{"formula": "BaCa2MgSi2O8", "sg": "P-3", "case": "potassium on the barium site (KBa)", "xc": "r2SCAN with HSE06 band edges", "remark": "further charges may be stable", "emission width at 300 K (electron capture at charge 0) [eV]": 0.82}
{"formula": "KLaS2", "sg": "R-3m", "case": "S vacancy", "xc": "r2SCAN+rVV10 with HSE06 band edges", "remark": "further charges may be stable", "unpaired electrons (charge +2)": 0.00, "unpaired electrons (charge +1)": 1, "unpaired electrons (charge 0)": 0.00}
{"formula": "calcite-type ScBO3", "case": "missing scandium atom (VSc), defect formation energy minimized over growth conditions", "xc": "r2SCAN with HSE06 band edges", "formation energy with Fermi level in mid gap [eV]": 2.80}
{"formula": "AgAl3As2Se2", "sg": "P-4m2", "case": "pair of Ag_Al and Al_Ag antisite defects, charge: 0", "xc": "DFT-r2SCAN", "energy to exchange two nearby atoms [eV]": 1.35}